Computed values

- chalcopyrite ZnGeSb2, (103) surface plane: r²SCAN+rVV10 (remark: may be polar) specific surface energy 0.78 J m⁻²
- ScNiSn (Pnma): r2SCAN magnetic moment 0.00 μB per atom